When the reaction AlH3(N(CH3)3)* → AlH2(N(CH3)3)* + H* on Al-terminated D023-ZrAl3(110) is calculated with harmonic transition-state theory on RPBE//rev-vdW-DF2 (remark: only an estimate, as no saddle converged), the log10 k_fwd (s⁻¹) at 200 °C is 12.1, the log10 k_fwd (s⁻¹) at 300 °C is 12.2, the log10 k_fwd (s⁻¹) at 400 °C is 12.3, the log10 of the site-normalized backward rate constant in s⁻¹ at unit coverages, 300 °C is 10.9 and the log₁₀ of the surface reaction probability per collision from the gas phase at 300 °C is 0.0.
When the reaction RhH(CO)* → Rh(CO)* + H* on Rh(111) is calculated with harmonic transition-state theory on RPBE//rev-vdW-DF2 (remark: a ligand is bound by another atom than usual), the log10 k_fwd (s⁻¹) at 200 °C is 13.0, the log10 k_fwd (s⁻¹) at 300 °C is 13.1 and the log10 k_fwd (s⁻¹) at 400 °C is 13.1.
We ran harmonic transition-state theory on optB88-vdW//rev-vdW-DF2 on the reaction Pt(CH3)3(Cp)* → Pt(CH3)2(Cp)* + CH3* on Si-terminated PtSi(011) (axes b < a < c) precovered with 17.7 Pt per nm² (1.58 nm² cell) (remark: the same calculation in rev-vdW-DF2 missed its lab check on clean surfaces' barriers; an adsorbed state may be short-lived; the barrier may be far too high, as the path may not begin at the reactant's lowest pose; may be too fast, as any rise to the separated fragments isn't counted) and found that its log10 k_fwd (s⁻¹) at 200 °C is 3.9, its log10 k_fwd (s⁻¹) at 300 °C is 5.6 and its log10 k_fwd (s⁻¹) at 400 °C is 6.9.
When the reaction Ni(EtCp)2* → Ni(EtCp)* + (EtCp)* on Al-terminated NiAl(100) is calculated with harmonic transition-state theory on optB88-vdW//rev-vdW-DF2 (remark: the same calculation in rev-vdW-DF2 missed its lab check on barriers; DFT didn't follow the whole path), the log10 k_fwd (s⁻¹) at 200 °C is 10.6, the log10 k_fwd (s⁻¹) at 300 °C is 11.1, the log10 k_fwd (s⁻¹) at 400 °C is 11.4, the log10 of the site-normalized backward rate constant in s⁻¹ at unit coverages, 300 °C is -20.5 and the log₁₀ of the surface reaction probability per collision from the gas phase at 300 °C is 0.0.
When the elementary step Si2Cl6* → SiCl2SiCl3* + Cl* on TaSi2(10-12) (Si termination) with CH3O pre-adsorbed at 6.5 per nm² (slab cell with a surface area of 1.53 nm²) is calculated with harmonic transition-state theory on optB88-vdW//rev-vdW-DF2 (remark: the same calculation in rev-vdW-DF2 missed its lab check on clean surfaces' barriers; the surface itself rearranges; the barrier may be too low, as DFT didn't follow the whole path; may be too fast, as any rise to the separated fragments isn't counted), the log10 k_fwd (s⁻¹) at 200 °C is 1.2, the log10 k_fwd (s⁻¹) at 300 °C is 3.3, the log10 k_fwd (s⁻¹) at 400 °C is 4.8 and the log₁₀ of the reaction probability per gas-surface collision at 300 °C, without blocking by the layer is -9.0.
We ran harmonic transition-state theory on RPBE//rev-vdW-DF2 on adsorbed AlHI2 → adsorbed AlHI + adsorbed I on θ-CuAl2(101) with Al/Cu termination and found that its log10 k_fwd (s⁻¹) at 200 °C is 12.2, its log10 k_fwd (s⁻¹) at 300 °C is 12.2, its log10 k_fwd (s⁻¹) at 400 °C is 12.2, its log10 of the site-normalized backward rate constant in s⁻¹ at unit coverages, 300 °C is 10.2 and its log₁₀ of the surface reaction probability per collision from the gas phase at 300 °C is 0.0.
When the elementary step SiH2Cl2* → SiH2Cl* + Cl* on Mo3Si(110) (Si termination) with PF3 pre-adsorbed at 3.7 per nm² (slab cell with a surface area of 1.35 nm²) is calculated with harmonic transition-state theory on optB88-vdW//rev-vdW-DF2 (remark: the same calculation in rev-vdW-DF2 missed its lab check on clean surfaces' barriers; the layer rearranges into a higher form than its reference, and a lower one may exist; an adsorbed state may be short-lived), the log10 k_fwd (s⁻¹) at 200 °C is 9.7, the log10 k_fwd (s⁻¹) at 300 °C is 10.3 and the log10 k_fwd (s⁻¹) at 400 °C is 10.7.
We ran harmonic transition-state theory on RPBE//rev-vdW-DF2 on the step Si3H8* → SiH3SiH2SiH2* + H* on F-precovered CsCl-type RuSi(110) (Ru/Si termination, 12.3 F nm⁻²) (slab cell with a surface area of 0.97 nm²) (remark: the surface itself rearranges; the layer rearranges into a lower form than its reference; an adsorbed state may be short-lived; it may split as it lands; the layer has a lower arrangement that the search missed; counts from the reactant's rearranged layer; may include a further rebuilding of the surface; the reactant is unbound in this method, so this means little) and found that its log10 k_fwd (s⁻¹) at 200 °C is 0.3, its log10 k_fwd (s⁻¹) at 300 °C is 2.2 and its log10 k_fwd (s⁻¹) at 400 °C is 3.5.
We ran harmonic transition-state theory on rev-vdW-DF2 on the reaction Zr(CH3O)(MeCp)2(CH3)* + H* → Zr(MeCp)2(CH3)* + CH3OH* on Si-terminated ZrSi2(021) (axes c < a < b) (remark: this method missed its lab check on barriers; only an estimate, as no saddle converged) and found that its log₁₀(k_1/s⁻¹), forward step, per site with θ = 1 for each adsorbed reactant, T = 200 °C is -10.2, its log₁₀(k_1/s⁻¹), forward step, per site with θ = 1 for each adsorbed reactant, T = 300 °C is -6.2, its log₁₀(k_1/s⁻¹), forward step, per site with θ = 1 for each adsorbed reactant, T = 400 °C is -3.4 and its log10 of the site-normalized backward rate constant in s⁻¹ at unit coverages, 300 °C is 2.9.
We ran harmonic transition-state theory on RPBE//rev-vdW-DF2 on the reaction ScCp3* → Sc(cyclo[CCHCHCHCH])Cp2* + H* on Sc/Si-terminated ScSi(010) (axes c < a < b) (remark: an adsorbate's ring lies on the surface, and has nearly left its metal) and found that its log10 k_fwd (s⁻¹) at 200 °C is 8.5, its log10 k_fwd (s⁻¹) at 300 °C is 9.3, its log10 k_fwd (s⁻¹) at 400 °C is 9.9 and its log10 of the site-normalized backward rate constant in s⁻¹ at unit coverages, 300 °C is 5.2.
When the elementary step *NH3 → *NH2 + *H on Ir(211) in the presence of 1.6 adsorbed MeCp per nm² (slab cell with a surface area of 1.82 nm²) is calculated with harmonic transition-state theory on optB88-vdW//rev-vdW-DF2 (remark: the same calculation in rev-vdW-DF2 missed its lab check on clean surfaces' barriers), the log10 k_fwd (s⁻¹) at 200 °C is 4.9, the log10 k_fwd (s⁻¹) at 300 °C is 6.3, the log10 k_fwd (s⁻¹) at 400 °C is 7.3 and the log10 of the site-normalized backward rate constant in s⁻¹ at unit coverages, 300 °C is 0.1.
We ran harmonic transition-state theory on RPBE//rev-vdW-DF2 on the SiH3–Cl bond-breaking step SiH3Cl* → SiH3* + Cl* on Si-terminated CoSi2(111) with 1.3 iPr-amd nm⁻² preadsorbed (1.49 nm² cell, iPr-amd: N,N'-diisopropylacetamidinate) (remark: the reactant is unbound in this method, so this means little) and found that its log10 k_fwd (s⁻¹) at 200 °C is -2.9, its log10 k_fwd (s⁻¹) at 300 °C is -0.3 and its log10 k_fwd (s⁻¹) at 400 °C is 1.6.
When the reaction MoCp(CO)2(NO)* → Mo(CO)2(NO)* + (Cp)* on Mo(110) precovered with 9.1 CO per nm² (1.75 nm² cell) is calculated with harmonic transition-state theory on RPBE//rev-vdW-DF2 (remark: an adsorbed state may be short-lived; a lower path may have been missed; only an estimate, as no saddle converged; may be too fast, as any rise to the separated fragments isn't counted), the log10 k_fwd (s⁻¹) at 200 °C is -22.7, the log10 k_fwd (s⁻¹) at 300 °C is -15.7 and the log10 k_fwd (s⁻¹) at 400 °C is -10.8.
When Cl loss from TaCl5* to give TaCl4* and Cl* on the Al-terminated (110) facet of Al3Ta already carrying 17.2 Al adatoms per nm² (slab cell with a surface area of 1.4 nm²) is calculated with harmonic transition-state theory on rev-vdW-DF2 (remark: this method missed its lab check on clean surfaces' barriers; an adsorbed state may be short-lived; no saddle was found on the path; may be too fast, as any rise to the separated fragments isn't counted), the log10 k_fwd (s⁻¹) at 200 °C is 11.4, the log10 k_fwd (s⁻¹) at 300 °C is 11.8 and the log10 k_fwd (s⁻¹) at 400 °C is 12.1.
We ran harmonic transition-state theory on RPBE//rev-vdW-DF2 on ring cleavage of surface-bound cyclo[C(CH3)(O)CHCHCHCH] to give the open-chain species CH3C(O)CHCHCHCH* on Pt(111) and found that its log10 k_fwd (s⁻¹) at 200 °C is 5.4, its log10 k_fwd (s⁻¹) at 300 °C is 6.9, its log10 k_fwd (s⁻¹) at 400 °C is 7.9 and its decadic logarithm of the backward rate coefficient in s⁻¹ at 300 °C is 1.0.
We ran harmonic transition-state theory on rev-vdW-DF2 on the reaction SiCl3CH3* → SiCl2CH3* + Cl* on Si-terminated Mo5Si3(110) (remark: this method missed its lab check on barriers) and found that its log10 k_fwd (s⁻¹) at 200 °C is 5.9, its log10 k_fwd (s⁻¹) at 300 °C is 6.9, its log10 k_fwd (s⁻¹) at 400 °C is 7.7, its log10 of the site-normalized backward rate constant in s⁻¹ at unit coverages, 300 °C is -4.1 and its log₁₀ of the surface reaction probability per collision from the gas phase at 300 °C is -5.9.